First-principles data

compound; symmetry; theory; spread of the adsorption energy of OH over BEEF-vdW's ensemble [eV]
(0001)-oriented Mg₂PtSi surface; No. 194; the study of adsorption in BEEF-vdW (on RPBE's structures); 0.36